When MgO (Fm-3m) is measured, the band gap is 7.8 eV (rock-salt, approximate). We ran G0W0 from r2SCAN on B1 magnesium oxide and found that its least direct gap by G0W0 from r2SCAN is 8.20 eV and its excess of the least direct gap over the band gap by G0W0 from r2SCAN is 0.00 eV.

When ordered WSe₀.₂₅S₁.₇₅ (P6₃mc, hexagonal) (start: r²SCAN) is calculated with G0W0 from r2SCAN, the least direct gap by G0W0 from r2SCAN is 2.16 eV and the excess of the least direct gap over the band gap by G0W0 from r2SCAN is 0.41 eV.

We ran G0W0 from r2SCAN on HfAs2O5 (Pbcn) (start: r²SCAN) and found that its least direct gap by G0W0 from r2SCAN is 4.94 eV and its excess of the least direct gap over the band gap by G0W0 from r2SCAN is 0.02 eV.

Measurements on MgSe (zinc blende, F-43m) find a band gap of 4.05 eV (300 K). We ran G0W0 from r2SCAN on NiAs-type magnesium selenide (start: r²SCAN) and found that its least direct gap by G0W0 from r2SCAN is 4.19 eV and its excess of the least direct gap over the band gap by G0W0 from r2SCAN is 0.04 eV.

When MgB₂C₂ (P3̄m1, trigonal) is calculated with G0W0 from r2SCAN, the least direct gap by G0W0 from r2SCAN is 4.27 eV and the excess of the least direct gap over the band gap by G0W0 from r2SCAN is 1.12 eV.

We ran G0W0 from r2SCAN on HgBa₂Se₂ (P4/nmm, tetragonal) (start: r²SCAN) and found that its least direct gap by G0W0 from r2SCAN is 2.37 eV and its excess of the least direct gap over the band gap by G0W0 from r2SCAN is 0.98 eV.

We ran G0W0 from r2SCAN on ordered Mg₀.₅Cd₀.₅S (Pna2₁, orthorhombic) (start: r²SCAN) and found that its least direct gap by G0W0 from r2SCAN is 3.91 eV and its excess of the least direct gap over the band gap by G0W0 from r2SCAN is 0.00 eV.

When Lu5Y6AgO18 (Cm) (start: r²SCAN) is calculated with G0W0 from r2SCAN, the least direct gap by G0W0 from r2SCAN is 2.74 eV and the excess of the least direct gap over the band gap by G0W0 from r2SCAN is 0.07 eV.